DFT results

* hexagonal Ru7Mo3 (#187), lattice parameters set to Ru7Co3 values: r2SCAN N(E) within ~0.2 eV of EF 0.770 states/eV per atom
* cubic Nb4V4Ru4Al3Ga (#215): PET-OMat-S (machine-learned potential) (remark: without LO-TO splitting) ω_max(Γ) 324 cm⁻¹
* Al4CO4 (Cmc21), +2% biaxial strain in the (001) plane, other dimensions held: HSE06 (remark: doubtful: two programs disagree under PBEsol) total energy per atom referenced to zero strain 10.02 meV/atom
* monoclinic Cu8Al (#12): r2SCAN optical reflectance for 589 nm light 76.65 %, n at 589 nm 0.833, k at 589 nm 3.304, n at 193 nm 1.197, k at 193 nm 1.754
* tetragonal Cu2GeAs2 (#122): PBEsol average volume per atom 18.3 Å^3/atom
* infinite-layer YNiO2: AM05+U (remark: doubtful) net magnetic moment μ 0.00 Bohr magnetons per atom
* ZrPd5Ga (P4/mmm): r2SCAN+SOC average volume per atom 16.1 Å^3/atom
* trigonal Ti5Ru3Ga2 (#156): rev-vdW-DF2 N(E) within ~0.2 eV of EF 0.902 states/eV per atom
* BiSbSeTe2 (R3m): PET-OMat-S+D3(BJ) (machine-learned potential) bulk modulus B0 36 GPa
* orthorhombic LiVPO (#51): PBEsol average volume per atom 13.1 Å^3/atom
* monoclinic LiNb13O33 (#12): r2SCAN orientationally averaged effective hole mass (harmonic average) 7.941 m_e
* rhombohedral BiFeO3 (R3c), +5.4% shear strain between [0001] and [11-20]: LC-ωPBE theoretical band gap 8.59 eV